NaTlZn2F6 (space group P4/mmm)
functional: r2SCAN
hole mass (in the ab plane): 1.1 m_e